With r2SCAN-L, we obtain for silicon-site zinc (Zn_Si) in HfCu2Si2 (No. 139) (1 in 10) a density of states within about 0.4 eV of the Fermi energy of 0.214 states/eV per atom.

With optB88-vdW, we obtain for V6Cr7 (No. 166) a density of states within about 0.4 eV of the Fermi energy of 1.139 states/eV per atom.

With r2SCAN, we obtain for Sc4Pd3Zn (No. 123) a density of states within about 0.4 eV of the Fermi energy of 0.652 states/eV per atom.

With r2SCAN+SOC, we obtain for TaW7 (R-3m) a density of states within about 0.4 eV of the Fermi energy of 0.330 states/eV per atom.